Q: What does r²SCAN give for a Ga atom (bonded to 5 O; 3.22 Å from the defect) at an O vacancy holding two H (charge +2; as one H on metal and a hydroxyl; the missing O was bonded to 3 Ga; nearest metals Ga at 1.8 Å, Ga at 1.9 Å, Ga at 2.2 Å, Ga at 2.8 Å and Ga at 2.9 Å) in amorphous Ga2O3 (remark: such values missed their lab check; a learned potential made the glass)?
A: The ⁷¹Ga quadrupolar coupling constant C_Q is -8.1 MHz and the quadrupole asymmetry parameter η is 0.58.

Q: What does LAK give for shandite-type Pd3Pb2Se2 (r2SCAN-relaxed structure)?
A: The average Fermi velocity is 3.77 ×10⁵ m/s.

Task: estimate the HSE result for near-interface N vacancy in SiO2/GaN(1-100) (distance from interface 2 into GaN = 6.2 Å, 4 bonds to Ga) (remark: one site in one model; this method missed its lab check).
Answer: +1/0 CTL referenced to the VBM of amorphous SiO2 4.29 eV, depth of the (+1/0) defect level below the conduction band edge of amorphous SiO2 3.18 eV, ε(0/-1) − E_VBM, GaN 3.15 eV, (0/-1) charge transition level below the CBM of GaN 0.06 eV, 0/-1 CTL referenced to the VBM of amorphous SiO2 4.42 eV and depth of the (0/-1) defect level below the conduction band edge of amorphous SiO2 3.05 eV

Q: What does DD-r²SCAN + one-dimensional multiphonon theory with HSE06 coupling give for interstitial Pt (Pt(i)) in β-Si3N4 (total magnetic moment 1 μB for q = +1 and 0 μB for q = 0) (remark: the carrier changes its orbital on the way; one vibration describes it poorly; from an extrapolated curve; other routes probably dominate; depends on where the coupling is taken; such values missed their lab check badly, and real capture can be far faster)?
A: The direct multiphonon hole capture cross-section at 300 K, charge state 0 is 7.9e-22 cm².